Compound & Space group & System & Method & Computed E_g [eV] \\
\hline
Zr3NbN3 & Cmcm, No. 63 & (001)-oriented surface, 11.5 Å thick film & HSE & 0.00 \\
BaPb3Se4 & P4/mmm, No. 123 & - & HSE & 1.39 \\